With LAK on r2SCAN geometries, we obtain for an O atom (bonded to 2 In and 1 Ga; 3.61 Å from the defect) at an O vacancy (charge +2; the missing O was bonded to 2 In and 1 Zn; nearest metals In at 2.2 Å, Ga at 2.4 Å, Zn at 2.7 Å, Ga at 3.0 Å and In at 3.0 Å) in amorphous InGaZnO4 (remark: such values missed their lab check; a learned potential made the glass; the sign means little, as η is near 1) a quadrupole coupling C_Q of ¹⁷O of 3.84 MHz.